tetragonal Sn₃AgAu₄Sr₂ (space group P-4m2), ε_biax = +2% in the (001) plane
functional: r²SCAN+rVV10
N(E) within ~0.2 eV of EF: 0.334 states/eV per atom

trigonal MoTiNbS₆ (space group P3m1)
functional: vdW-DF-C09
remark: doubtful: the average over energy may be far from the value at the Fermi level itself, and can even change the other way
N(E) within ~0.2 eV of EF: 0.460 states/eV per atom

trigonal WVCN (space group P3m1), uniaxially strained by +0.8% along [1-100]
functional: LDA
N(E) within ~0.2 eV of EF: 0.551 states/eV per atom

tetragonal Bi₄Hf₅ (space group I4/m), ε_biax = -1.6% in the (001) plane
functional: r²SCAN
N(E) within ~0.2 eV of EF: 1.083 states/eV per atom
elastic strain energy: 3.228 meV/atom
mean in-plane stress (negative in compression): -0.294 GPa

trigonal Cu₂PdTe₆ (space group P-31m)
functional: GGA-PBEsol
N(E) within ~0.2 eV of EF: 0.520 states/eV per atom

Zr4TiC2Se (space group P-6m2)
functional: HSE
N(E) within ~0.2 eV of EF: 0.371 states/eV per atom

orthorhombic CoTa₂B₂ (space group Immm), lattice fixed to that of Mo₂CoB₂
functional: GGA-PBEsol
N(E) within ~0.2 eV of EF: 0.518 states/eV per atom

CuAg4Zn4 (space group I4/mmm), on the lattice of AuAg4Zn4
functional: LDA
N(E) within ~0.2 eV of EF: 0.304 states/eV per atom